Calculated properties

## cubic LiIrIn2 in Fm-3m
RPBE + Boltzmann transport with electron-phonon scattering results
remark: the same calculation in r2SCAN missed its lab check on Hall coefficients for a constant mean free path
ordinary Hall coefficient for ωcτ ≪ 1 at 295 K (RH < 0 for electrons): 1.54 ×10⁻¹⁰ m³/C
μ_Hall (T = 295 K, e-ph scattering only): 14 cm²/(V s)

## Heusler Rh2CuSn in Fm-3m, cell and coordinates from the r²SCAN meta-GGA
r2SCAN+SOC + Boltzmann transport with a constant relaxation time results
remark: the same calculation in r2SCAN missed its lab check on Hall coefficients for a constant mean free path
ordinary Hall coefficient for ωcτ ≪ 1 at 295 K (RH < 0 for electrons): 3.15 ×10⁻¹⁰ m³/C

## hexagonal LuPdAl in P-62m, cell and coordinates from the r²SCAN meta-GGA
r2SCAN + Boltzmann transport with a constant relaxation time results
remark: this method missed its lab check on Hall coefficients for a constant mean free path; so anisotropic that a polycrystal's value can lie far from the mean
low-field ordinary Hall constant at 295 K for a field applied along the a direction (positive if hole-like): 2.20 ×10⁻¹⁰ m³/C
initial slope dρ_H/dB of the ordinary Hall resistivity at 295 K for B ∥ c (negative if electron-like): 1.37 ×10⁻¹⁰ m³/C
ordinary Hall coefficient R0 in the weak-field limit at 295 K, averaged over directions (negative for electron-like carriers): 1.92 ×10⁻¹⁰ m³/C

## LaRh3B2 in P6/mmm, r2SCAN structure
PBEsol + Boltzmann transport with a constant mean free path results
remark: the same calculation in r2SCAN missed its lab check; so anisotropic that a polycrystal's value can lie far from the mean
low-field ordinary Hall constant at 295 K for a field applied along the a direction (positive if hole-like): 2.14 ×10⁻¹⁰ m³/C
initial slope dρ_H/dB of the ordinary Hall resistivity at 295 K for B ∥ c (negative if electron-like): 6.47 ×10⁻¹⁰ m³/C
ordinary Hall coefficient R0 in the weak-field limit at 295 K, averaged over directions (negative for electron-like carriers): 3.58 ×10⁻¹⁰ m³/C

## NbTe4 in P4/mcc, r2SCAN structure
LAK + Boltzmann transport with a constant relaxation time results
remark: the same calculation in r2SCAN missed its lab check on Hall coefficients for a constant mean free path; without dispersion, so weakly bound layers or chains may lie too far apart; so anisotropic that a polycrystal's value can lie far from the mean
low-field ordinary Hall constant at 295 K for a field applied along the a direction (positive if hole-like): -6.82 ×10⁻¹⁰ m³/C
initial slope dρ_H/dB of the ordinary Hall resistivity at 295 K for B ∥ c (negative if electron-like): -41.6 ×10⁻¹⁰ m³/C
ordinary Hall coefficient R0 in the weak-field limit at 295 K, averaged over directions (negative for electron-like carriers): -18.4 ×10⁻¹⁰ m³/C

## monoclinic CaCu2Sn2 in C2/m, structure optimized with r2SCAN, axes chosen so that a > c > b
HSE06 + Boltzmann transport with a constant relaxation time results
remark: the same calculation in r2SCAN missed its lab check on Hall coefficients for a constant mean free path
ordinary Hall coefficient R0 in the weak-field limit at 295 K, averaged over directions (negative for electron-like carriers): 1.58 ×10⁻¹⁰ m³/C

## L10 PdCd, cell and coordinates from the r²SCAN meta-GGA
r2SCAN+SOC + Boltzmann transport with a constant relaxation time results
remark: the same calculation in r2SCAN missed its lab check on Hall coefficients for a constant mean free path; the mean Hall coefficient's sign depends on the scattering that is assumed
low-field ordinary Hall constant at 295 K for a field applied along the a direction (positive if hole-like): -0.381 ×10⁻¹⁰ m³/C
initial slope dρ_H/dB of the ordinary Hall resistivity at 295 K for B ∥ c (negative if electron-like): 0.946 ×10⁻¹⁰ m³/C
ordinary Hall coefficient R0 in the weak-field limit at 295 K, averaged over directions (negative for electron-like carriers): 0.061 ×10⁻¹⁰ m³/C

## hexagonal dinickel phosphide in P-62m, cell and coordinates from the r²SCAN meta-GGA
PBEsol + Boltzmann transport with a constant mean free path results
remark: the same calculation in r2SCAN missed its lab check; a component's sign depends on the scattering that is assumed
low-field ordinary Hall constant at 295 K for a field applied along the a direction (positive if hole-like): 1.35 ×10⁻¹⁰ m³/C
initial slope dρ_H/dB of the ordinary Hall resistivity at 295 K for B ∥ c (negative if electron-like): 1.82 ×10⁻¹⁰ m³/C
ordinary Hall coefficient R0 in the weak-field limit at 295 K, averaged over directions (negative for electron-like carriers): 1.51 ×10⁻¹⁰ m³/C